First-principles data

Within LDA, Ba4SSe3 in R-3m is found to have a heat of formation of -2.13 eV per atom.

rhombohedral BaCa3Sn8 in R32, No. 155 was studied in HSE06, where its heat of formation equals -0.33 eV per atom.